Formula & Space group & Case & Theory & Result \\
\hline
KLiMgTe2 (potassium lithium magnesium telluride) & P3m1, No. 156 & - & LDA+U & lowest q = 0 optical phonon frequency ν_opt (minus sign if imaginary) 58.12 cm⁻¹; mean electronic dielectric constant ε∞ 5.052; direction-averaged n(0) 2.248; optical anisotropy Δn (ne − no) -0.061 \\
intermetallic WAgGa2 & P4/mmm, No. 123 & - & PET-OMAD-S (machine-learned potential) & lowest q = 0 optical phonon frequency ν_opt (minus sign if imaginary) -27.51 cm⁻¹ \\
BaSrZnP2 (barium strontium zinc phosphide) & Cmc21, No. 36 & - & DFT-HSE06 & lowest q = 0 optical phonon frequency ν_opt (minus sign if imaginary) 64.12 cm⁻¹ \\
intermetallic MgHfPtZn & F-43m, No. 216 & - & PET-OMat-S (machine-learned potential) & lowest q = 0 optical phonon frequency ν_opt (minus sign if imaginary) 90.38 cm⁻¹ \\
Ba2RuN2 (barium ruthenium nitride) & I4/mmm, No. 139 & - & DFT-PBEsol & lowest q = 0 optical phonon frequency ν_opt (minus sign if imaginary) 75.54 cm⁻¹ \\
GaAl2As3 & I-4m2 & +1.2% biaxial strain in the (110) plane & DFT-PBEsol & lowest q = 0 optical phonon frequency ν_opt (minus sign if imaginary) 77.31 cm⁻¹; mean κ_lat (T = 300 K) 35.98 W/(m·K); κL perpendicular to c at 300 K 39.20 W/(m·K); mean κ_lat of the monoisotopic crystal at T = 300 K 36.33 W/(m·K) \\
ε-In2S3 & - & +1% biaxial strain in the (10-10) plane & DFT-PBEsol & lowest q = 0 optical phonon frequency ν_opt (minus sign if imaginary) 61.12 cm⁻¹ \\
Ta2Nb2CN & P3m1, No. 156 & - & PET-MAD-S 1.6 (machine-learned potential) & lowest q = 0 optical phonon frequency ν_opt (minus sign if imaginary) 46.47 cm⁻¹ \\